HSE06 predicts that Nb on the Ga site in alpha-gallium mononitride (charge +1, spin 1/2, about C1 symmetry, nucleus: Ga with 4 N at 1.93 to 1.96 Å, 3.28 Å from the atom with the most spin, the lower in isotropic coupling's size of 2 such) (remark: the isotropic part lacks core polarization) has a principal value of A(⁶⁹Ga) closest to zero of 75.0 MHz, a middle principal value of A(⁶⁹Ga) by magnitude of 75.7 MHz and a principal value of A(⁶⁹Ga) with the greatest magnitude of 86.3 MHz.